First-principles data

r2SCAN gives HgCd4O5 (I4/m) a calculated band gap E_g of 0.00 eV.

HSE06 predicts that orthorhombic MnCaSiS4 (Cmcm, no. 63) has a calculated minimum direct band gap of 2.86 eV.

G0W0@r²SCAN predicts that monoclinic HgGeS (P21/m, no. 11) has an n-type Fermi surface complexity factor N_v*K* from G0W0 of 2.7, a smallest principal electron effective mass (G₀W₀) of 0.11 m_0, a G₀W₀ conduction-band effective mass in the heavy-mass direction of 0.49 m_0, an assured electron complexity factor (G0W0) of 2.7 and an assured DOS mass m_d* for electrons from G₀W₀ of 0.39 m_0.

r2SCAN predicts that tetragonal GaZn2AgSe4 (I-42m, no. 121) has a formation energy of -0.69 eV/atom.

an independent-particle absorption spectrum (r²SCAN+rVV10, shifted to HSE06's gap) predicts that monoclinic LaKP2S6 (P21/c, no. 14) has an independent-particle birefringence Δn in the long-wavelength limit of 0.104, a spread in the absorption edge across light polarizations of 0.06 eV, a static refractive index in the independent-particle approximation of 2.28, an electronic contribution to the relative permittivity at the independent-particle level of 5.18 and a calculated absorption onset relative to the band gap of 0.07 eV.

r2SCAN gives orthorhombic Sn2InTe2Se (Imm2, no. 44) a ΔE vs. competing phases of 84 meV/atom and a total DOS at the Fermi energy of 0.34 per eV per atom.

r²SCAN+D4 gives claudetite I (arsenious oxide) a mass density of 4.23 g/cc and a ΔE vs. competing phases of -124 meV/atom. Experiment gives it a density of 4020 kg/m³ (monoclinic (claudetite II)).

HSEsol gives rhombohedral ScMgNaTeSe2 (R3m, no. 160) a formation energy of -1.51 eV/atom.

r²SCAN, from the optical spectrum predicts that monoclinic TiHf2Sc2MgN6 (C2/m, no. 12) has an intraband plasma energy ħω_p of 4.94 eV.

HSE06 predicts that tetragonal BeSiP2 (I-42d, no. 122) has a calculated band gap E_g of 1.87 eV.

r2SCAN gives HBO2 (Cc) a d_h of 11.6 pC/N, a largest shear component of the piezoelectric tensor d_ij of 18.8 pC/N, a maximum thickness-shear mode (TSM) coupling k² of 16.0 % and a clamped-film sensing figure of merit of 12.2 GV/m.

r2SCAN gives tetragonal Al10Si21As9 (P-4m2, no. 115) an atomic volume of 21.5 A^3/atom.